First-principles data

Cl1 F1 H4 Mg2 Rb2 (space group I4/mmm, No. 139)
functional: r²SCAN+SOC
average volume per atom: 16.1 Å^3/atom

Zr2AuAs4 (space group P-4m2)
functional: LDA
average volume per atom: 18.7 Å^3/atom

Bi1 Li1 O1 Se1 (space group P4/nmm, No. 129)
functional: LDA
average volume per atom: 17.0 Å^3/atom

Ga2 Gd1 Ir6 Y3 (space group R3m, No. 160)
functional: r²SCAN
average volume per atom: 17.9 Å^3/atom

AlB2P3 (space group P3m1), -1.5% uniaxial strain along [0001]
functional: GGA-PBEsol
average volume per atom: 14.1 Å^3/atom

N2 O2 Pt1 (space group R-3m, No. 166)
functional: BEEF-vdW
average volume per atom: 15.1 Å^3/atom

Nb3 Se2 Te4 (space group P3m1, No. 156), under an applied pressure of 4 GPa
functional: BEEF-vdW
average volume per atom: 24.5 Å^3/atom

Cu3Al2NiO6 (space group C2/m)
functional: r²SCAN
average volume per atom: 10.1 Å^3/atom